DFT results

wurtzite AlN with Mg on 8.33% of the cation sites and Si on 8.33% of the cation sites, (0001) film at +1% biaxial strain, one quasi-random Al40Mg4Si4N48 cell by r2SCAN+rVV10 (remark: the same calculation in HSE06 missed its lab check) → theoretical band gap (counting any defect levels) 4.02 eV